DFT results

formula, symmetry, case, method, remark, result, measured
SrCa2Ga2, I4/mmm, -, DFT (PBEsol), -, elastic constant C33 60.88 GPa; elastic constant C44 17.64 GPa; Poisson's ratio (Hill average) 0.272; longitudinal speed of sound in a polycrystal 3.932 km/s; transverse speed of sound in a polycrystal 2.200 km/s; elastic Debye temperature 234.6 K, -
TaPt, -, "(110) surface slab, ~9 Å thick ({11-22} of the parent hexagonal lattice), outermost Pt replaced by Ni", r2SCAN meta-GGA, -, density of states within about 0.2 eV of the Fermi level 0.781 states/eV per atom, -
TiNb2Ni3Cu3Al3, Imm2, -, DFT (PBEsol), -, volume 13.2 Å³/atom, -
SrMgHfPt2, I-4m2, "(100) slab, film 8.7 angstroms in thickness", HSE06 hybrid DFT, -, work function 3.29 eV, -
HgIn4As4Se, R3m, "(11-20) surface, 6.5 Å film", r2SCAN meta-GGA, -, electron affinity 4.32 eV, -
CsNaTlBi, R3m, "Sn substituting for Bi, 1 in 8", DFT (PBEsol), "doubtful: the moment doesn't fit the electron count, so bands are partly filled on this k-mesh", net spin moment of the cell 0.778 μB; largest spin moment on one atom 0.149 μB, -
MgAl2GeN4, Amm2, -, DFT-LDA, -, calculated band gap 1.05 eV, -
Ru2GeSn, P4/mmm, -, DFT (PBEsol), -, density of states within about 0.4 eV of the Fermi level 0.325 states/eV per atom, -
MnCo2Al, P4/mmm, "neutral Al vacancy, 32 atoms per supercell, pure elements as reference", r2SCAN meta-GGA, -, formation energy 4.09 eV, -
Sr2Sb2Te, I4/mmm, "(101) slab, film 16.6 angstroms in thickness", r2SCAN+SOC, -, surface energy 0.37 J/m2, -
MnPt6Zn5, Cmmm, "(010) surface, 12.0 Å film", HSE06 hybrid DFT, not the ground state, density of states within about 0.2 eV of the Fermi level 0.209 states/eV per atom; spin polarisation near the Fermi level -8.71 %; largest spin moment on one atom 4.274 μB, -
infinite-layer SrCuO2, -, "Al-on-Cu substitution, dopant: Al, 12.5%", HSE06 hybrid DFT, -, density of states within about 0.4 eV of the Fermi level 0.125 states/eV per atom, -
NaLiAl2Se4, I-4, -, sX-LDA, -, calculated band gap 3.42 eV, -
potassium iodate, R3c, "Cd-on-K substitution, on 1 of 6 sublattice sites", HSE06 hybrid DFT, -, calculated widest gap near the Fermi level 3.536 eV; calculated gap between filled and empty levels 0.000 eV, "undoped KIO3 (P1): optical gap = 4.02 eV (single crystal, 298 K, optical absorption edge)"
UV2O6, P-31m, -, r2SCAN meta-GGA, doubtful, density of states within about 0.2 eV of the Fermi level 0.492 states/eV per atom; spin polarisation near the Fermi level 100 %, -
CaMgIn, I4/mmm, "Zn-on-Mg substitution, on 1 of 10 sublattice sites", DFT (PBEsol), -, density of states within about 0.4 eV of the Fermi level 0.618 states/eV per atom, -
V4Ru4Ni5, I4/m, -, r2SCAN+rVV10, -, volume 12.2 Å³/atom, -
Y2CS, R-3m, "neutral Y vacancy, 28 atoms per supercell, pure elements as reference", DFT (PBEsol), -, formation energy 7.21 eV, -
Sc5As4Se, Immm, "(010) surface, 10.8 Å film", DFT (PBEsol), -, density of states within about 0.2 eV of the Fermi level 0.244 states/eV per atom, -
Sr2YRh4Sb3, P-4m2, "neutral Sr vacancy, 30-atom cell", r2SCAN+SOC, "doubtful: the average over energy may be far from the value at the Fermi level itself, and can even change the other way", density of states within about 0.4 eV of the Fermi level 0.624 states/eV per atom, -
Sr2AuBi, P4/mmm, "neutral Au interstitial, 32-atom supercell", r2SCAN meta-GGA, -, largest shift of a host atom 1.447 Å, -
germanium(IV) sulfide, P42/nmc, "Mg-on-Ge substitution, on 1 of 8 sublattice sites", HSE06+D3(BJ), doubtful: it includes the strain energy of another functional's geometry, substitution energy 1.08 eV, -
CaAu10Ag2, P-1, "neutral Au-on-Ag antisite, 26-atom cell, from the pure elements", DFT (PBEsol), -, formation energy -0.06 eV, -
CuIn, P6/mmm, "(10-10) surface, 6.1 Å film", DFT (PBEsol), -, work function 4.17 eV, -
Nb2IrSi2, P4/mbm, -, optB88-vdW, -, calculated band gap 0.00 eV, -
HfCu2Si2, I4/mmm, "(100) slab, film 3.7 angstroms in thickness", DFT (PBEsol), -, work function 4.46 eV, -
CsH2N, P1, "C substituting for N, 1 in 8", DFT (PBEsol), -, lattice constant a 4.219 Å; lattice constant b 4.544 Å; lattice constant c 4.580 Å; mean distance from the doped site to its 2 nearest neighbours 1.128 Å; change in volume per atom 1.725 %, -
Ta4Cr3, Cmmm, "V substituting for Ta (15-fold site), 1 in 16", HISS, -, density of states within about 0.4 eV of the Fermi level 0.527 states/eV per atom, -
HfRe2, P63/mmc, -, DFT (PBEsol), -, volume 16.9 Å³/atom, -
MgSc2B6, P6/mmm, -, DFT (PBEsol), without LO-TO splitting, highest zone-center phonon 777 cm-1, -
Hf3Cd2HgGa6, C2/m, -, DFT (PBEsol), -, volume 17.7 Å³/atom, -
Sn3Ge2, C2, "Sb-on-Sn substitution (site 1 of 6), on 1 of 18 sublattice sites", DFT-LDA, -, density of states within about 0.4 eV of the Fermi level 0.157 states/eV per atom, -